Simulation summary

r²SCAN run on La2AgAl7 (P4mm), neutral La vacancy (next to 16 Al), 40-atom cell finished: average nearest-neighbor outward relaxation at the defect site = -0.023 angstrom, maximum host-atom displacement Δr_max = 0.065 angstrom
r²SCAN run on Y2Ni4ZnAs3 (P-4m2), neutral arsenic monovacancy (4-fold site), supercell of 30 atoms finished: average nearest-neighbor outward relaxation at the defect site = 0.002 angstrom, maximum host-atom displacement Δr_max = 0.076 angstrom
r²SCAN run on KInP (C2/m), neutral phosphorus monovacancy, supercell of 36 atoms finished: average nearest-neighbor outward relaxation at the defect site = -0.169 angstrom, maximum host-atom displacement Δr_max = 0.207 angstrom
r²SCAN run on V6FeIr (Pm-3), neutral iridium-on-iron antisite defect, supercell of 32 atoms finished: average nearest-neighbor outward relaxation at the defect site = 0.040 angstrom, maximum host-atom displacement Δr_max = 0.042 angstrom
GGA-PBEsol run on Ti5MnIr6 (Immm), neutral iridium monovacancy (13-fold site), supercell of 24 atoms finished: average nearest-neighbor outward relaxation at the defect site = -0.057 angstrom, maximum host-atom displacement Δr_max = 0.284 angstrom
r²SCAN run on NiAl2O4 (Imma), neutral oxygen monovacancy (next to 2 Al and 2 Ni), supercell of 28 atoms finished: average nearest-neighbor outward relaxation at the defect site = -0.095 angstrom, maximum host-atom displacement Δr_max = 0.170 angstrom
r²SCAN run on ScNi3B2 (Imma), neutral nickel-on-scandium antisite defect, supercell of 36 atoms finished: average nearest-neighbor outward relaxation at the defect site = -0.023 angstrom, maximum host-atom displacement Δr_max = 0.164 angstrom
r²SCAN run on Hf4ZnN2S (P-6m2), neutral nitrogen monovacancy, supercell of 32 atoms finished: average nearest-neighbor outward relaxation at the defect site = 0.027 angstrom, maximum host-atom displacement Δr_max = 0.048 angstrom
r²SCAN run on Zr3Pd2Zn (P4mm), neutral palladium monovacancy (14-fold site), supercell of 24 atoms finished: average nearest-neighbor outward relaxation at the defect site = -0.015 angstrom, maximum host-atom displacement Δr_max = 0.050 angstrom
r²SCAN run on CoAsO4 (Pnc2), neutral Co-on-As antisite, 48-atom cell finished: average nearest-neighbor outward relaxation at the defect site = 0.039 angstrom, maximum host-atom displacement Δr_max = 0.070 angstrom
r²SCAN run on K3TiTa2O9 (P-3m1), neutral Ta vacancy, 30-atom cell (remark: doubtful: the cell, or its vacuum, may be too small for this result) finished: average nearest-neighbor outward relaxation at the defect site = 0.234 angstrom, maximum host-atom displacement Δr_max = 0.706 angstrom
r²SCAN run on Ca3La5Se8 (R-3m), neutral lanthanum monovacancy (site 3 of 3), supercell of 32 atoms finished: average nearest-neighbor outward relaxation at the defect site = 0.016 angstrom, maximum host-atom displacement Δr_max = 0.075 angstrom
r²SCAN run on Ir3RhIn4 (I4/mmm), neutral indium-on-iridium antisite defect (14-fold site), supercell of 32 atoms finished: average nearest-neighbor outward relaxation at the defect site = 0.045 angstrom, maximum host-atom displacement Δr_max = 0.148 angstrom
GGA-PBEsol run on ZrSi2-type HfGe2, neutral hafnium monovacancy, supercell of 30 atoms finished: average nearest-neighbor outward relaxation at the defect site = -0.106 angstrom, maximum host-atom displacement Δr_max = 0.198 angstrom
HSE run on Pb3SnSSe3 (P1), neutral lead monovacancy (site 3 of 3), supercell of 32 atoms finished: average nearest-neighbor outward relaxation at the defect site = 0.105 angstrom, maximum host-atom displacement Δr_max = 0.407 angstrom
r²SCAN run on Ti2FeCoSb2 (I-42d), neutral antimony monovacancy, supercell of 24 atoms (remark: doubtful) finished: average nearest-neighbor outward relaxation at the defect site = -0.372 angstrom, maximum host-atom displacement Δr_max = 0.820 angstrom
r²SCAN run on VW2GeSi5 (I4mm), neutral silicon-on-germanium antisite defect, supercell of 36 atoms finished: average nearest-neighbor outward relaxation at the defect site = -0.025 angstrom, maximum host-atom displacement Δr_max = 0.032 angstrom
GGA-PBEsol run on YMnPt6 (P4/mmm), neutral manganese monovacancy, supercell of 32 atoms finished: average nearest-neighbor outward relaxation at the defect site = -0.024 angstrom, maximum host-atom displacement Δr_max = 0.038 angstrom
r²SCAN run on Au4Ag3Bi (Pmma), neutral Ag vacancy (site 3 of 3), 32-atom cell (remark: doubtful: the cell, or its vacuum, may be too small for this result) finished: average nearest-neighbor outward relaxation at the defect site = 0.004 angstrom, maximum host-atom displacement Δr_max = 0.317 angstrom
r²SCAN run on Sc2Co2Si (P-1), neutral silicon monovacancy, supercell of 30 atoms finished: average nearest-neighbor outward relaxation at the defect site = -0.166 angstrom, maximum host-atom displacement Δr_max = 0.264 angstrom
r²SCAN run on BaGa2Si2 (Cmcm), neutral gallium monovacancy, supercell of 30 atoms finished: average nearest-neighbor outward relaxation at the defect site = 0.045 angstrom, maximum host-atom displacement Δr_max = 0.141 angstrom
r²SCAN run on Ga8PAs4Sb3 (Cm), neutral antimony-on-gallium antisite defect (site 5 of 8), supercell of 32 atoms finished: average nearest-neighbor outward relaxation at the defect site = 0.213 angstrom, maximum host-atom displacement Δr_max = 0.560 angstrom
r²SCAN run on CaLaZn (I4mm), neutral Ca-on-Zn antisite, 27-atom cell finished: average nearest-neighbor outward relaxation at the defect site = 0.218 angstrom, maximum host-atom displacement Δr_max = 0.272 angstrom
r²SCAN run on Nb2Rh9Zn (P4/mmm), neutral rhodium monovacancy (site 1 of 4), supercell of 48 atoms finished: average nearest-neighbor outward relaxation at the defect site = -0.013 angstrom, maximum host-atom displacement Δr_max = 0.024 angstrom
r²SCAN run on SrY2Ag2Al7 (C2/m), neutral yttrium-on-silver antisite defect, supercell of 36 atoms finished: average nearest-neighbor outward relaxation at the defect site = 0.137 angstrom, maximum host-atom displacement Δr_max = 0.155 angstrom
r²SCAN run on Zn2PBr (I-42d), neutral zinc monovacancy, supercell of 32 atoms finished: average nearest-neighbor outward relaxation at the defect site = -0.688 angstrom, maximum host-atom displacement Δr_max = 1.222 angstrom
r²SCAN run on Ti3NbAl2C2 (P3m1), neutral Ti vacancy (site 2 of 3), 32-atom cell finished: average nearest-neighbor outward relaxation at the defect site = 0.090 angstrom, maximum host-atom displacement Δr_max = 0.091 angstrom
r²SCAN run on AuInSb (F-43m), neutral antimony-on-gold antisite defect, supercell of 48 atoms finished: average nearest-neighbor outward relaxation at the defect site = 0.193 angstrom, maximum host-atom displacement Δr_max = 0.276 angstrom
r²SCAN run on Ac2ZnMnO6 (C2/m), neutral manganese-on-actinium antisite defect, supercell of 30 atoms finished: average nearest-neighbor outward relaxation at the defect site = -0.036 angstrom, maximum host-atom displacement Δr_max = 0.374 angstrom
GGA-PBEsol run on Mn2Co3Ga (P-3m1), neutral cobalt-on-gallium antisite defect, supercell of 36 atoms finished: average nearest-neighbor outward relaxation at the defect site = -0.057 angstrom, maximum host-atom displacement Δr_max = 0.065 angstrom
r²SCAN run on Sc4SiSe3 (I4/mmm), neutral silicon monovacancy, supercell of 32 atoms finished: average nearest-neighbor outward relaxation at the defect site = 0.147 angstrom, maximum host-atom displacement Δr_max = 0.203 angstrom
r²SCAN run on Co2Ni2Si3Ge5 (Cm), neutral germanium monovacancy (next to 2 Co, 2 Ge, 2 Ni and 5 Si), supercell of 36 atoms finished: average nearest-neighbor outward relaxation at the defect site = 0.025 angstrom, maximum host-atom displacement Δr_max = 0.509 angstrom